With DFT-PBE, we obtain for Ga3PAs2(010) surface (Imm2) (18.0 Å thick film) an electron affinity of 4.01 eV.
With DFT-PBE, we obtain for ordered Hf0.5Zr0.5O2(001) surface (P21) (15.8 Å thick film) an electron affinity of 1.64 eV.